Simulation summary

compound	system	theory	remark	result
bare (100) face of TiN	reaction Cu(dmap)2 → Cu(dmap)* + dmap* (Cu(dmap)2 = bis(1-dimethylamino-2-propoxo)copper), 1.78 nm² surface unit cell	rev-vdW-DF2//r²SCAN+rVV10	r2SCAN+rVV10 missed its lab check on barriers; a higher saddle may lie on the way; a lower path may exist; a structure isn't fully relaxed; the adsorbed molecule has a nearly broken bond	transition-state energy relative to the adsorbed state 0.66 eV
W native oxide, modeled as a-WO3 with 4.1 OH/nm²	reaction O-[C6H11]* + MoO2Cl2 → O-MoOCl2(O[C6H11])* at a full inhibitor layer of 3-hexyne (bound by hexyne + H* → C6H11*; 2.7 per nm²), less one molecule per cell,, 1.46 nm² periodic slab, gas held at 10 Pa	transition-state theory on optB88-vdW//r²SCAN+rVV10	not checked against measurements; one patch of a glass that a learned potential made; with estimated vibrations	log10 of the rate constant from the adsorbed state in s⁻¹ at 400 °C -3.2
bare Cu(111)	reaction [C4H9S]* + Ru(EtCp)(dmpd) → dmpd* + [C4H9S]Ru(EtCp) (Ru(EtCp)(dmpd) = (2,4-dimethylpentadienyl)(ethylcyclopentadienyl)ruthenium) at a full inhibitor layer of butanethiol (bound by BuSH → C4H9S* + ½ H2; 6.1 per nm²), 1.48 nm² cell	r²SCAN+rVV10	not checked against measurements; a surface atom is drawn up, over an unknown barrier; an inhibitor lifts off the surface, over an unknown barrier; from a constrained structure, not a true saddle; its electronic state is in doubt	transition-state energy referenced to the reactants at infinite separation 4.98 eV; transition-state energy relative to the adsorbed state 5.41 eV
β-Si3N4(0001) with 6.0 OH and 6.0 NH per nm², carrying the product of O-H* + MoCp2H2 → O-MoH(C5H5)2* + H2	H2 adsorbed, 1.50 nm² surface unit cell	ωB97M-V//r²SCAN+rVV10	not checked against measurements; the slab has a lower form	energy of molecular adsorption, with negative values meaning bound -0.09 eV
bare W(110)	reaction [C2H5O]* + Mo(cht)(CO)3 → [C2H5O]Mo(cht)(CO)2* + CO (Mo(cht)(CO)3 = tricarbonyl(cycloheptatriene)molybdenum) at a full inhibitor layer of ethanol (bound by EtOH → C2H5O* + ½ H2; 6.7 per nm²), less one molecule per cell,, 1.48 nm² cell, gas at 10 Pa	transition-state theory on rev-vdW-DF2//r²SCAN+rVV10	not checked against measurements; a spectator ligand has slipped on or left its metal; from a constrained structure, not a true saddle; other bonds change too; the reference layer relaxed to a lower form; the separated products may be too high; the top is only an upper limit; the top may be a constrained point on the way into the layer; with estimated vibrations	lg(r_net / s⁻¹) per site, competing pathways excluded, T = 150 °C -21.2; lg(r_net / s⁻¹) per site, competing pathways excluded, T = 250 °C -18.1; lg(r_net / s⁻¹) per site, competing pathways excluded, T = 350 °C -15.9
methylated amorphous SiO2 (a model of SiOCH), with 2.8 Si-CH3 and 1.4 OH per nm², carrying the product of O-H* + CoCp(CO)2 → O-Co(CO)2* + CpH	reaction Co(CO)2* + H2 → CoH(CO)2* + H* (with that H on an atom that held the fragment), 1.45 nm² periodic slab, gas held at 10 Pa	transition-state theory on ωB97M-V//r²SCAN+rVV10	not checked against measurements; a structure isn't fully relaxed; one patch of a glass that a learned potential made; the product can fall back, so it assumes a further step that takes 1 s; the slab may have a lower form; with estimated vibrations	lg(r_net / s⁻¹) per site, competing pathways excluded, T = 150 °C -9.6; lg(r_net / s⁻¹) per site, competing pathways excluded, T = 250 °C -9.9; lg(r_net / s⁻¹) per site, competing pathways excluded, T = 350 °C -10.1; lg(r_net / s⁻¹) per site, competing pathways excluded, T = 450 °C -10.3
aminated m-HfO2(001) with 3.8 bridging NH2/nm² and 3.8 bridging OH/nm²	HfCl4 adsorbed on a full inhibitor layer of aniline (bound by aniline + NH2* → C6H6N* + NH3; 3.8 per nm²), less one molecule per cell,, 1.06 nm² surface unit cell	transition-state theory on rev-vdW-DF2//r²SCAN+rVV10	not checked against measurements; the slab has a lower form; with estimated vibrations	activation energy for molecular desorption from the Arrhenius equation at 250 °C 1.49 eV; log10 k_des (k_des in s⁻¹) for desorption of the intact molecule at 150 °C 0.5; log10 k_des (k_des in s⁻¹) for desorption of the intact molecule at 250 °C 3.9; log10 k_des (k_des in s⁻¹) for desorption of the intact molecule at 350 °C 6.2
bare Mo(110)	reaction [O]* + Mo(cht)(CO)3 → [O]Mo(cht)(CO)2* + CO (Mo(cht)(CO)3 = tricarbonyl(cycloheptatriene)molybdenum) at a full inhibitor layer of acetic acid (bound by AcOH → C2H3O* + O* + ½ H2; 3.9 per nm²), 1.54 nm² cell	optB88-vdW//r²SCAN+rVV10	not checked against measurements; from a constrained structure, not a true saddle	transition-state energy referenced to the reactants at infinite separation 0.45 eV; transition-state energy relative to the adsorbed state 1.39 eV